DFT results

According to isotropic Eliashberg theory in PBEsol, Hg3Mg in Pm-3m has a superconducting transition temperature from isotropic Eliashberg theory of 2.3 K.
At the isotropic Eliashberg theory in PBEsol level, MoAs in P-6m2 shows a superconducting transition temperature from isotropic Eliashberg theory of 0.0 K.